Computed values

[TM] NaPtO6I (space group P312): calculated lowest direct bandgap = 2.392 eV
[r2SCAN] Ge2SSe3, sheet: enthalpy of formation = -0.16 eV atom⁻¹
[HSE06] Ga2In3Sb5 (space group I-4m2, #119): calculated VBM–CBM gap = 0.31 eV
[HSE06] Fe2Pd3 (space group Cmcm), spins up-down-up-down: calculated VBM–CBM gap = 0.00 eV
[HSE06] B2 SrO, at 15 GPa: electron band mass = 0.46 m_e; vs measured: SrO (Fm-3m) at ambient pressure: electron mass = 0.77 m_e (polaron, Hall mobility)
[MACE-MPA-0 (machine-learned potential)] Sn2TiMnGd (space group I-4m2, #119) (remark: not the ground state): volume = 22.2 Å³/atom
[GFN1-xTB (tight binding)] B4NP2As (space group Pmm2, #25) (remark: doubtful: it relaxed to a cell whose proportions differ from the given one's by over 8%): volume = 14.2 Å³/atom
[Stillinger-Weber (force field)] ZnCd3S2Te2 (space group R3m, #160), +1% equibiaxial strain in (0001): ΔE vs. the undeformed cell = 1.662 meV per atom, average of the two in-plane principal stresses (tension taken as positive) = 0.951 GPa
[DD-RSH-CAM] Al2Cd2S2Se3 (space group P-3m1, #164), at the lattice parameters of Mg2Al2S2Se3: calculated VBM–CBM gap = 1.72 eV
[HISS] scheelite-type MoCaO4: electron band mass = 2.62 m_e
[GFN1-xTB (tight binding)] Ag7Ga (space group Fmmm): arithmetic mean of the Voigt and Reuss shear moduli = 19.52 GPa, VRH Young's modulus = 54.94 GPa, polycrystalline Poisson's ratio ν (Hill average) = 0.407, longitudinal acoustic velocity (polycrystalline average) = 3.679 km s⁻¹, isotropic aggregate VS = 1.455 km s⁻¹, θD^el = 185.4 K
[HISS] YCa2Te3 (space group P-3m1, #164): single-crystal elastic constant C33 = 76.80 GPa, single-crystal elastic constant C44 = 39.42 GPa, polycrystalline Poisson's ratio ν (Hill average) = 0.244, longitudinal acoustic velocity (polycrystalline average) = 4.208 km s⁻¹, isotropic aggregate VS = 2.448 km s⁻¹, θD^el = 257.5 K